First-principles data

Task: estimate the DFT (PBEsol) result for the (100) ordered Hf0.5Ti0.5O2 surface (C2, No. 5) (9.7 Å film).
Answer: electron affinity χ 4.7 eV